Simulation summary

Calculations on the (11-20) γ-MoC surface (slab thickness = 8.7 Å) with PBEsol yield a mean distance to the closest neighbouring atom of 2.114 Å, a film thickness (nucleus to nucleus) of 7.050 Å and a minimum distance between any two atoms of 2.017 Å. Calculations on Ge1 Mg1 O6 Sc2 in P21/c with HSE06 yield a theoretical smallest valence-to-conduction band gap at the same k-point of 6.365 eV.